orthorhombic Ta4IrCu3 (space group Pmmm, #47) by HSE => D(E) averaged from about 0.2 eV below to about 0.2 eV above EF 0.619 states/eV per atom
tetragonal CrCu5P (space group P4/mmm, #123) by r²SCAN (remark: not the ground state) => D(E) averaged from about 0.2 eV below to about 0.2 eV above EF 0.446 states/eV per atom, spin polarization around the Fermi energy 26.59 %, maximum site-projected spin moment 3.428 Bohr magnetons
orthorhombic Mn3Fe2Co2 (space group Fmmm, #69), +2.4% axial strain along [001] at fixed cross-section by r²SCAN => nearest-neighbor distance averaged over all atoms 2.491 angstrom, minimum first-shell distance around Co 2.445 angstrom, first-shell Co bond distance (max.) 2.982 angstrom
TiSi2-type RuAl2, +1.2% uniaxial deformation along [010] by sX-LDA => calculated direct band gap 1.403 eV
tetragonal PdAu2Zn5 (space group I4/mmm, #139), at a pressure of 12 GPa by GGA-PBEsol => D(E) averaged from about 0.2 eV below to about 0.2 eV above EF 0.207 states/eV per atom
monoclinic La3AgO6 (space group P2/m, #10) by GW (G0W0@r2SCAN) => calculated electronic band gap 2.70 eV
Sc2O3 (space group Pbca) by evGW0@r2SCAN => calculated electronic band gap 6.48 eV; vs experiment: Sc2O3 (Ia-3): band gap = 5.9 eV (single crystal)
rhombohedral Sc4Co2NiZn (space group R-3m, #166) by DFT-LDA => calculated electronic band gap 0.00 eV
NiAg3O6 (space group Cmmm) by vdW-DF => D(E) averaged from about 0.2 eV below to about 0.2 eV above EF 0.971 states/eV per atom
tetragonal Hf3Te2 (space group I4/mmm, #139), +2.4% isotropic strain within the (001) plane by r2SCAN+D3(BJ) => volume 25.4 A^3/atom
monoclinic Ag4Zn2Sn2SOTe6 (space group Cm, #8) by r²SCAN => E_f -0.33 eV atom⁻¹
In6Te2Se3S (space group P3m1) by TASK => CBM effective mass 0.16 m_0